Formula	Symmetry	Case	Method	Calculated Eg [eV]
ScAlB2N4	P3m1	on the lattice of GaAlB2N4	DFT (PBEsol)	1.8
WMoSe4	-	sheet, on the lattice of WMoS4	DFT (LDA)	1.3
Ge2As2Te5	P-3m1	at 1 GPa	rev-vdW-DF2	0.2
Ti2TaNb3N6	Cm	-	DFT (PBE)	0.0